Computed values

Crystal; Functional; Energy relative to the starting structure [eV]
Si: the Si(001) surface with 1 Cl, 1 Ge and 3 H added, structure f8aa60; PBEsol; -3.58
SiO2: α-quartz with 2 N and 1 O added, structure 7c0c7b; PBEsol; -1.36
HfO2: polar orthorhombic HfO2 with 1 La, 1 O and 1 Ta added, and 2 Hf removed, in charge state −2, structure 781b51; PBEsol; -0.20
GaN: GaN with 1 C and 1 Mg added, and 2 Ga and 1 N removed, in charge state −2, structure 030b77; PBEsol; -0.09
ZrO2: monoclinic ZrO2 with 3 O removed, in charge state +1, structure c5dd57; PBEsol; -0.27
SiC: 4H-SiC with 1 Al and 2 C added, and 2 Si removed, in charge state −1, structure c8959f; DFT (r2SCAN); -0.89
MoS2: monolayer MoS2 with 1 Cl, 1 N and 1 H added, and 1 S removed, structure b94105; PBEsol; -1.57
In2O3: In2O3 with 3 O removed, in charge state +2, structure 1e139e; PBEsol; -0.02